LaCu₂F₆ in #12 | r2SCAN | smallest interatomic separation: 1.950 Å
BaSi in #62, neutral Ba vacancy, supercell of 32 atoms | r²SCAN-L | DOS within ~0.4 eV of E_F: 0.425 states/eV per atom